Computed values

According to PBEsol, MgCdSSe(010) surface (space group Pmc2₁, orthorhombic) (film 14.4 angstroms in thickness) has a specific surface energy of 0.37 J m-2.

At the r²SCAN+D3(BJ)+SOC level, NbRu₃Ge₂(110) surface (space group P4/mmm, tetragonal) (film 10.6 angstroms in thickness) shows a specific surface energy of 2.04 J m-2.

According to r²SCAN+D3(BJ), the (11-20) surface of MgBe2Zn2S5 (space group R3m) (3.7 Å film) (remark: doubtful: it includes the strain energy of another functional's geometry) has a specific surface energy of 0.49 J m-2.

At the HSE12 level, AuAg₄In(010) surface (space group Cmmm, orthorhombic) (film 12.5 angstroms in thickness) (remark: doubtful: it includes the strain energy of another functional's geometry) shows a specific surface energy of 0.94 J m-2.

At the HSE06 level, RhPt₂Zn(100) surface (space group I4/mmm, tetragonal) (film 3.8 angstroms in thickness) (remark: doubtful: it includes the strain energy of another functional's geometry) shows a specific surface energy of 1.98 J m-2.

According to EAM (force field), PtAg(0001) surface (space group P3̄m1, trigonal) (film 9.5 angstroms in thickness) has a specific surface energy of 0.74 J m-2.

According to PET-MAD-S 1.6 (machine-learned potential), Y₅CuGa₄(101) surface (space group P4/mmm, tetragonal) (film 3.4 angstroms in thickness) has a specific surface energy of 1.32 J m-2.

At the HSE06 level, RbAuC₂(110) surface (space group P4/mmm, tetragonal) (film 15.8 angstroms in thickness) shows a specific surface energy of 0.13 J m-2.

Experimentally, CaCO3 (R-3c) has a surface energy of 0.23 J/m² (single crystal, 298 K). At the HISS level, the (001) surface of CaCO3 (space group P-1) (6.2 Å film) (remark: doubtful: it includes the strain energy of another functional's geometry) shows a specific surface energy of 0.38 J m-2.

According to PBEsol, ScFeGe(001) surface (space group I4/mmm, tetragonal) (film 12.5 angstroms in thickness) has a specific surface energy of 0.79 J m-2.

At the r2SCAN level, the (100) surface of MgY2Cu2 (space group P4/mbm) (3.8 Å film) shows a specific surface energy of 1.29 J m-2.

At the SevenNet-0+D3(BJ) (machine-learned potential) level, MgBe₂P₂(112̄0) surface (space group P3̄m1, trigonal) (film 10.9 angstroms in thickness) shows a specific surface energy of 1.31 J m-2.